{"formula": "hexagonal La₃AgSiS₇", "sg": "P6₃", "case": "neutral argon interstitial (Arᵢ), 24-atom cell, from the pure elements", "xc": "DFT (PBEsol)", "defect formation energy [eV]": 2.96}
{"formula": "rhombohedral ordered Cd₀.₅Zn₀.₅Te", "sg": "R3m", "case": "neutral tellurium vacancy (V_Te) (next to 1 Cd and 3 Zn), 28-atom cell, from the pure elements", "xc": "DFT (r2SCAN)", "defect formation energy [eV]": 2.95}